{"compound": "Co(0001) (clean surface)", "system": "Hf atom (bonded to 4 Cl, and to 3 Co of the surface) of intact adsorbed HfCl4, coverage 1.19 per nm²", "method": "r²SCAN ΔSCF on r²SCAN+rVV10 geometries", "remark": "not checked against measurements; about the mean of a spin-split line; less sure for a transition metal in a compound", "Hf 4f7/2 chemical shift from hafnium bonded to 4 Cl in the free HfCl4 molecule, vacuum-referenced by adding the adsorbate-free surface's work function [eV]": -3.63, "Hf 4f7/2 BE shift due to initial-state effects, relative to Hf with bonds to 4 Cl in HfCl4 vapor, with the adsorbate-free surface's WF added [eV]": -0.58, "final-state (FS) term of the Hf 4f7/2 CLS (ref. Hf bound to 4 Cl in HfCl4 gas, adsorbate-free surface WF added) [eV]": -3.05}
{"compound": "α-quartz silicon dioxide", "space_group": "P3_221, #154", "system": "As_Si–V_O, charge 0, spin 1/2, about C1 symmetry, nucleus: O with 1 Si at 1.62 Å and 1 As at 1.77 Å, 3.42 Å from the atom with the most spin", "method": "r²SCAN on HSE06 geometries", "¹⁷O quadrupole coupling constant [MHz]": -7.14, "integrated spin magnetization in the atom's Voronoi volume [electrons]": 0.007}
{"compound": "monoclinic HfO2", "space_group": "P21/c", "system": "Zr on Hf's site next to interstitial H, net spin 1 μB at charge 0 and 0 μB at charge -1, in a metastable form at charge -1", "method": "HSE06", "remark": "one charge is never the lowest (negative U); a lower electronic state was found; the host also self-traps holes; such values missed their lab check", "full width at half maximum of the emission band at 0 K for hole capture at charge -1 [eV]": 0.48}
{"compound": "InGaZnO4 quenched into the amorphous state at 3 K ps⁻¹", "system": "Ga atom (bonded to 4 O; 2.64 Å from the defect) at interstitial H (charge -1; as H on metal; nearest metals Ga at 1.6 Å, Zn at 1.8 Å, Zn at 2.5 Å, Ga at 2.6 Å and Zn at 2.7 Å)", "method": "r2SCAN", "remark": "such values missed their lab check; a learned potential made the glass; usually not the lowest form at this charge", "NQCC C_Q for Ga-71 [MHz]": 23.5, "EFG tensor asymmetry": 0.78}